At the r2SCAN level, ZnBe15O16 (P3m1) (temperature: 300) shows a mean κ<sub>lat</sub> at 300 K with no phonon–isotope scattering (r2SCAN phonon BTE) of 139.86 W/mK, a 4-phonon to total scattering rate ratio for heat-carrying modes (phonon BTE, r2SCAN, 300 K) of 4.4 % and a phonon mean-free-path at a normalised accumulated thermal conductivity of 0.5 at 300 K (Peierls–Boltzmann equation, r²SCAN) of 67.2 nm.